{"compound": "LiGaSi2O6", "space_group": "No. 15", "system": "(001) slab, 5.0 Å slab", "method": "HSE06", "surface energy σ [J m-2]": 1.34}
{"compound": "Mn2As2O7", "space_group": "C2/m", "method": "HSE06", "remark": "not the ground state", "magnetic moment per atom [μB/atom]": 0.91}
{"compound": "MgHgZn6SeSTe6", "space_group": "Cm", "method": "N12", "hole effective mass (harmonic mean over directions) [m_0]": 0.216, "Mg2Zn6SeSTe6–Hg2Zn6SeSTe6 mixing energy (Cm endmembers as reference) [meV atom⁻¹]": -3.289}
{"compound": "wolframite-type ScTaO4", "space_group": "No. 13", "system": "vanadium dopant on a scandium site, 1-in-4 replacement", "method": "HSE06", "lattice parameter a [Å]": 4.757, "cell parameter along the b axis [Å]": 5.665, "unit-cell parameter c [Å]": 5.093, "average bond length at the dopant site (6 nearest neighbors) [Å]": 2.043, "relative change in volume per atom [%]": -1.562}